Formula	Symmetry	System	Theory	Remark	Result
TiN (titanium(III) nitride)	No. 225	freestanding 0.75 nm (110) film, 5-atomic-layer film with current flowing along [1-10] at 300 K	DFT-r2SCAN	not checked against measurements	ballistic conductance per unit width G/W 8.42 G₀/nm; Sharvin conductance per unit area 0.871 ×10¹⁵ S/m²; (G_bal/A)/(G_bal/A)_bulk 0.693; σ/σ_bulk in the constant relaxation time approximation with τ = τ_bulk 0.458
amorphous In-Ga-Zn oxide (In:Ga:Zn = 2:3:1)	-	O atom (bonded to 1 In, 2 Ga and 1 Zn at 1.92 to 2.43 Å), defect-free, quenched sample 1	DFT-r2SCAN	such values missed their lab check; a learned potential made the glass	¹⁷O quadrupole coupling constant (C_Q) 3.57 MHz; η (EFG) 0.14
WSi2 (tungsten silicide)	-	step running along the [1-10] direction on the (110) facet, C11b structure, unreconstructed, one layer high, from the vicinal (3 3 -2) surface with terraces 11.7 Å wide, second lowest-energy edge termination in PBEsol at midway chemical potentials, whose least coordinated atom is Si with 5 neighbours, stoichiometric, for the Si atom with 5 neighbours within 3.13 Å	DFT-PBEsol	-	displacement Δz from the ideal bulk site along the outward normal of the vicinal surface 0.17 Å; mean signed deviation of bond lengths from their bulk values -0.1 %
Al-doped (21-31) twin boundary in hcp Ru	-	taking the place of ruthenium atoms, 3.21 solute atoms per square nanometre	DFT-r2SCAN	-	closest Al-Ru approach 2.41 Å; Bader charge on the aluminum solute 2.03 e; normal expansion relative to the clean grain boundary -0.04 Å
atomic H on the stepped Mo(321) surface	-	1.8 H/nm², most stable site	rev-vdW-DF2	this method missed its lab check on pure metals	chemisorption energy of hydrogen (reference: 0.5 H2 gas, exothermic negative) -0.75 eV
[Au(C2H3N3)(OH)(H2O)2]²⁺ in aqueous solution	-	square planar, singlet, ligand bound by 1 ring N, protonated at ring N; ligand, in any protonation state: 1,2,4-triazole	ωB97M-V/SMD//B3LYP-D4 with no outer waters	-	orbital energy of the HOMO -11.304 eV; ε_LUMO (orbital may be diffuse) -1.723 eV; gas-to-solution transfer energy (continuum solvent model) -875.5 kJ/mol; dipole moment (origin at the center of mass) 5.11 D
Ga2O3 in the amorphous phase	-	Ga atom (bonded to 5 O; 3.88 Å from the defect) at an O vacancy (charge +2; the missing O was bonded to 3 Ga; nearest metals Ga at 2.2 Å, Ga at 2.4 Å, Ga at 2.7 Å, Ga at 3.4 Å and Ga at 3.5 Å)	HSE06 on r²SCAN geometries	such values missed their lab check; a learned potential made the glass	⁷¹Ga C_Q 10.6 MHz
otherwise H-covered (000-1) surface of 4H-SiC	-	reaction SiCl2(g) + CH3* → CH2(SiHCl2)* (insertion in a surface bond) at a surface C atom, H adsorbed on a neighbouring C atom, 0.98 nm² slab cell	ωB97M-V//r²SCAN+rVV10	not checked against measurements	activation barrier relative to the adsorbed state 2.20 eV; transition state energy with respect to the isolated reactants 1.90 eV; backward reaction barrier 3.38 eV; overall activation energy, largest rise from any state to a later one 2.20 eV